DFT results

PBE0-D3(BJ) gives gaseous Ti(N(CH3)2)2Cl2 a μ of 4.33 D, an E(HOMO) of -6.96 eV, a theoretical HOMO-LUMO gap (E_LUMO − E_HOMO) of 5.05 eV, a zero-point energy (ZPE) of 437.5 kJ/mol and a standard-state entropy at 298 K of 497 J/(mol K).

RPBE//rev-vdW-DF2 predicts that cyclo[C(CH2CH3)(Si)CHCHCHCH] adsorbed on δ-phase Ni2Si(100) with Ni termination (axes b < a < c) (remark: the same calculation in rev-vdW-DF2 missed its lab check) has a formation energy E_f with respect to gaseous CH4, SiH4 and H2 of 7.10 eV.

HISS + transition-state theory with a kT/h prefactor predicts that regular Hf–O bond near the interface between amorphous InGa3Zn2O8 and amorphous HfO2 on top of it (3.0 Å into the amorphous HfO2 from interface 1, total charge 0, reaction: Hf-O + H2O → Hf-OH + H-O) (remark: one path at one site in one model; a route with other bond changes is lower; an end point may not be fully relaxed; may include a change elsewhere in the stack; the products have a lower arrangement; not checked against measurements) has a log10 k_r (s⁻¹, ZPE-corrected, T = 125 °C) of 3.8 and a log10 k_r (s⁻¹, ZPE-corrected, T = 400 °C) of 7.8.

RPBE-D3//r2SCAN+rVV10 predicts that EtSH adsorbed on bare hexagonal La2O3(0001) (coverage 0.83 per nm², intact) (remark: not checked against measurements; at best metastable, as a reacted form is lower in r2SCAN+rVV10) has a ΔE_ads (negative means binding) of -0.53 eV.

HSE06-D3(BJ)//r2SCAN+rVV10 gives the ligand transfer F* + HCl → Cl* + HF, which hands Cl to a top Ga atom (originally bonded to 3 F and 2 O) on fluorinated β-phase Ga2O3(010) with 11.6 F per square nanometre (lateral cell area of 1.37 nm²) (remark: r2SCAN+rVV10 missed its lab check on barriers; a higher saddle may lie on the way; the saddle covers only a later part of the step; the saddle may be that of another motion; the surface is metastable, as it has a lower form) an energy barrier from the start of the reaction path of 0.12 eV, a transition state energy with respect to the separated reactants of -0.73 eV and an overall energy barrier, desorption included (largest energy rise from any state to any later state) of 0.98 eV.

DFT (PBEsol) predicts that the Ir_6 cluster on α-cristobalite SiO2(101) (4.9 NH2/nm²) (lowest-energy geometry found, no chemical reaction with the support) (remark: the same calculation in r2SCAN+rVV10 missed its lab check; may include a change of the surface itself; the program warned about an electronic state; the surface is metastable, as it has a lower form) has a cluster binding energy per atom vs. separated adatoms on the surface (positive = bound) of 1.45 eV, a formation energy per atom with respect to bulk metal of 3.12 eV and a per-atom atomisation energy of the adsorbed cluster into gas-phase atoms, leaving the clean slab of 5.25 eV.

ωB97M-V/C-PCM//B3LYP-D4 predicts that HF-mediated Si–O bond scission in the SiO2 model cluster Si(OH)3-OSiH3 in water (plus 3 explicit H2O, etchant conc. 1 M, proceeding associatively) (remark: this method missed its lab check; the change with temperature is unreliable) has a common logarithm of the transition-state theory (TST) rate per bond per second in 1 molar etchant at 80 °C of 1.2.

PBE0-D3(BJ)/SMD//B3LYP-D4 predicts that the OH⁻-induced splitting of the Si–N bond of the water-solvated silicon nitride cluster Si(OH)3-NHSiF3 (plus 3 explicit H2O, etchant conc. 1 M, proceeding associatively) (remark: this method missed its lab check; a lower path may exist; ωB97M-V's Si-N barriers are far below those from measured etch rates) has an overall free-energy barrier ΔG‡ (25 °C, largest climb from the reactants or any earlier minimum) of 88.4 kJ/mol and a common logarithm of the transition-state theory (TST) rate per bond per second in 1 molar etchant at 25 °C of -2.7.